First-principles data

We ran LAK on r2SCAN geometries on an O atom (bonded to 2 In, 1 Ga and 1 Zn; 3.81 Å from the defect) at interstitial H (charge -1; as a hydroxyl; nearest metals Ga at 2.3 Å, Ga at 2.4 Å, Ga at 2.7 Å, Zn at 2.7 Å and Zn at 2.7 Å) in InGaZnO4 in the amorphous phase (remark: such values missed their lab check; a learned potential made the glass; the structure isn't a minimum in HSE06; it may ionize in a larger cell; metals trap two of the electrons, and in HSE06 such forms are almost never as stable as charge +1; includes a lasting rearrangement of the glass) and found that its quadrupole coupling C_Q of ¹⁷O is -3.08 MHz.